Computed values

A gold interstitial (Au$_{i}$) in cristobalite-like GeSe$_{2}$ (I$\bar{4}$2d) was studied in DD-RSH-CAM (remark: a lower state may be missing; this method missed its lab check on levels), where its emission width at 300 K (hole capture at charge 0) equals 0.50 eV. Within HSE, substitutional chromium on the zinc site (Cr$_{Zn}$) in zinc-blende ZnS (remark: this method missed its lab check on levels) is found to have an emission width at 300 K (electron capture at charge +1) of 0.39 eV. Cr on C's site in Si2CN4 (Aea2) was studied in DD-RSH-CAM (remark: this method missed its lab check on levels), where its emission width at 300 K (hole capture at charge -1) equals 0.63 eV. Substitutional calcium on the scandium site (Ca$_{Sc}$) in ScAl$_{7}$N$_{8}$ (scandium aluminum nitride) (Cm) (ordered phase of the alloy) was studied in DD-RSH-CAM (remark: a lower state may be missing; this method missed its lab check on levels), where its emission width at 300 K (electron capture at charge 0) equals 0.63 eV. Within DD-RSH-CAM, K on Y's site in rhombohedral YOF (R-3m) is found to have an emission width at 300 K (electron capture at charge -1) of 0.77 eV. A nitrogen interstitial (N$_{i}$) in InAl$_{3}$As$_{4}$ (indium aluminum arsenide) (P$\bar{4}$3m) (ordered phase of the alloy) was studied in DD-RSH-CAM (remark: a lower state may be missing; this method missed its lab check on levels), where its emission width at 300 K (electron capture at charge 0) equals 0.40 eV. Substitutional rhodium on the beryllium site (Rh$_{Be}$) in wurtzite BeO (P6$_{3}$mc) was studied in HSE, where its emission width at 300 K (hole capture at charge -1) equals 0.79 eV.